Simulation summary

crystal & case & functional & remark & result \\
\hline
Cu2O(100) with 5.6 bridging OH per nm² (a model of copper's native oxide), carrying the product of CoCp(CO)2 → C7H4CoO2* + H* (by C-H scission) & reaction Co(CO)2(C5H4)* + H2 → Co(CO)(C5H4)(H2)* + CO (with the co-reactant's H-H bond parted), 1.43 nm² surface unit cell & HSE06-D3(BJ)//r²SCAN+rVV10 & not checked against measurements; the precursor's own reaction is doubtful & ΔE$_{rxn}$ (separated reactants → adsorbed products) 0.73 eV; overall reaction energy, separated reactants to separated products 1.00 eV; energy of the separated products relative to the separated reactants, with surface annealing 0.87 eV; desorption energy of the gaseous by-product 0.27 eV \\
bare Ru(0001) surface & reaction Si(OH)(OtBu)3 → C12H27O4Si* + H* (by O-H scission; Si(OH)(OtBu)3 = tris(tert-butoxy)(hydroxy)silane) at a full inhibitor layer of aniline (bound by aniline → C6H6N* + ½ H2; 1.9 per nm²), less one molecule per cell,, 1.57 nm² surface unit cell & optB88-vdW//r²SCAN+rVV10 & not checked against measurements; other bonds change too & ΔE$_{rxn}$ (separated reactants → adsorbed products) -2.11 eV \\
bare Cu(111) surface & reaction Si(NCO)4 → Si(NCO)3* + NCO* at a full inhibitor layer of aniline (bound by aniline → C6H6N* + ½ H2; 5.4 per nm²), less one molecule per cell,, 1.48 nm² surface unit cell & r²SCAN+rVV10 & not checked against measurements; a surface atom is drawn up, over an unknown barrier & ΔE$_{rxn}$ (separated reactants → adsorbed products) 1.65 eV \\
SiOCH, modeled as methylated amorphous SiO$_{2}$ with 2.8 Si-CH$_{3}$ and 1.4 OH per nm² & reaction O-H* + Mn(iPr-amd)2 → O-Mn(iPr-amd)* + HiPr-amd (Mn(iPr-amd)2 = bis(N,N'-diisopropylacetamidinato)manganese) at a full inhibitor layer of (dimethylamino)trimethylsilane (bound by SiMe3(NMe2) + H* → SiC3H9* + C2H7N; 0.7 per nm²), 1.45 nm² surface unit cell & ωB97M-V//r²SCAN+rVV10 & not checked against measurements; one patch of a glass that a learned potential made; the slab may have a lower form & ΔE$_{rxn}$ (separated reactants → adsorbed products) -1.76 eV; overall reaction energy, separated reactants to separated products 0.22 eV \\
amorphous Al$_{2}$O$_{3}$ surface of 7.2 OH/nm² carrying the O-MoOF$_{3}$* product of the MoOF$_{4}$ step O-H* + MoOF$_{4}$ → O-MoOF$_{3}$* + HF & reaction MoOF3* + H2 → MoHF3(OH)*, 1.11 nm² surface unit cell & optB88-vdW//r²SCAN+rVV10 & not checked against measurements; one patch of a glass that a learned potential made; the slab has a lower form & ΔE$_{rxn}$ (separated reactants → adsorbed products) 1.04 eV \\
fluorine-functionalized amorphous HfO$_{2}$ at a coverage of 6.7 F/nm² & reaction Ru(tmm)(CO)3 → Ru(tmm)(CO)2* + CO (Ru(tmm)(CO)3 = tricarbonyl(trimethylenemethane)ruthenium), 1.19 nm² surface unit cell & optB88-vdW//r²SCAN+rVV10 & not checked against measurements; one patch of a glass that a learned potential made; the slab has a lower form & ΔE$_{rxn}$ (separated reactants → adsorbed products) 0.53 eV; overall reaction energy, separated reactants to separated products 0.77 eV; desorption energy of the gaseous by-product 0.24 eV \\
clean TiN (100) facet & reaction RuCpEt(CO)2 → Ru(C5H5)(CO)2* + Et* (RuCpEt(CO)2 = dicarbonyl(cyclopentadienyl)(ethyl)ruthenium) at a full inhibitor layer of acetylacetone (enol) (bound by Hacac → C5H7O2* + ½ H2; 3.4 per nm²), less one molecule per cell,, 1.78 nm² surface unit cell & optB88-vdW//r²SCAN+rVV10 & not checked against measurements & ΔE$_{rxn}$ (separated reactants → adsorbed products) -0.94 eV \\
bare Mo(110) surface & reaction C6H5S* + H2 → PhSH + H* at a full inhibitor layer of benzenethiol (bound by PhSH → C6H5S* + ½ H2; 2.0 per nm²), 1.54 nm² surface unit cell & RPBE//r²SCAN+rVV10 & r2SCAN+rVV10 missed its lab check on layers' densities and losses & overall reaction energy, separated reactants to separated products 1.78 eV \\